A neutral C vacancy (site 2 of 2) in SnC (space group P63mc) (under +0.8% of biaxial strain in the (0001) plane, 32-atom cell, C-rich) was studied in DFT (PBE) (remark: doubtful: it includes the strain energy of another functional's geometry), where its E_f equals 0.09 eV.

Within DFT (PBE), a (001)-oriented surface of zirconium dodecaboride (space group #225) (3.7 Å thick film) is found to have a vacuum work function of 5.91 eV.

The neutral V_Sn defect in ordered Sn0.125Si0.875 (space group #215) (64-atom supercell) was studied in DFT-LDA (remark: doubtful), where its total spin moment per cell equals 0.496 μ_B and its highest spin magnetic moment among all atomic sites equals 0.070 μ_B.

The Cu_Be defect in β-quartz-type beryllium difluoride (1-in-9 replacement) was studied in r2SCAN meta-GGA, where its mean distance between the dopant and its 4 nearest neighbours equals 1.887 Å.

Within AM05, the (110) surface of Lu2Si2O7 (space group C2/m) (5.3 Å film) is found to have an electron affinity χ of 2.57 eV.

A (100)-oriented surface of Fe2ZrSi2 (space group #139) (7.6 Å thick film) was studied in DFT (PBE) (remark: doubtful), where its vacuum work function equals 4.68 eV.

The neutral V_C defect in aluminium monoxycarbide (space group #187) (32-atom supercell) was studied in DFT-LDA, where its theoretical largest spacing between adjacent energy levels near the Fermi level equals 1.498 eV and its theoretical HOMO-LUMO energy gap ΔEHL equals 0.000 eV.

Within r2SCAN meta-GGA, a two-dimensional (2D) nanosheet of PbSnO2 (space group #99) (2-layer) (remark: doubtful) is found to have an electron affinity χ of 4.42 eV.

Within r2SCAN meta-GGA, the Ge_B defect in AlBSb2 (space group #160) (1-in-7 replacement) is found to have a ΔE_sub of -0.79 eV.

Within r2SCAN+D3(BJ), a (100)-oriented surface of ordered Cd0.2Hg0.8Se (space group #119) (8.9 Å thick film) is found to have a valence band maximum below the vacuum level of 5.67 eV.

Within DFT (PBEsol), the (010) surface of α-Bi2Pd (space group C2/m) (8.5 Å film) is found to have a mean nearest-neighbour distance of 2.755 Å, a vertical distance between the film's topmost and bottommost nuclei of 6.539 Å and a shortest nearest-neighbor distance of 2.733 Å.

A two-dimensional (2D) nanosheet of 1T-hafnium(IV) selenide (space group #164) (5-layer) was studied in CHGNet 0.3.0+D3(BJ) (machine-learned potential), where its energy of cleavage equals 0.46 J m-2.